DFT results

1. BaMg9Al3 [#12], Ag substitutional on Mg (Ag_Mg) (10-fold site), 1 in 36: DFT (PBEsol) energy of substitution -0.59 eV
2. YSc4Ir5 [#123], Hf substitutional on Sc (Hf_Sc) (8-fold site), 1 in 16: SOGGA11 energy of substitution -0.28 eV
3. Ba3WO6 [#12], Se substitutional on O (Se_O) (3-fold site), 1 in 24: hybrid DFT (HSE06) (remark: doubtful: it includes the strain energy of another functional's geometry) energy of substitution 2.36 eV
4. SiC [#156], N substitutional on C (N_C) (site 5 of 5), 1 in 20: DFT (PBEsol) energy of substitution -0.34 eV